{"compound": "Al2 Se1 Te2", "space_group": "#9", "method": "perturbation theory (r²SCAN)", "clamped-ion permittivity ε∞ used for AMSET transport calculations": 6.4}
{"compound": "Fe4 Ni5 Zn1", "space_group": "#47", "system": "(111) slab", "method": "r2SCAN meta-GGA", "surface energy per unit area [J/m2]": 2.30}
{"compound": "Fe5 Na17 O16", "space_group": "#8", "method": "r²SCAN+U", "E_f [eV atom⁻¹]": -1.66}
{"compound": "MgHgCd2S4", "space_group": "I-42m", "method": "DD-RSH-CAM with spin-orbit coupling", "computed bandgap difference (lowest direct − fundamental, DD-RSH-CAM) [eV]": 0.00}